Calculated properties

the (111) L12 Fe3Ge surface (4.1 Å slab) was studied in GGA-PBE, where its magnetization M equals 1.70 Bohr magnetons per atom.
epsilon-ZrH2 was studied in r²SCAN, where its mean density of states in a window of roughly ±0.4 eV centred on EF equals 0.222 states/eV per atom.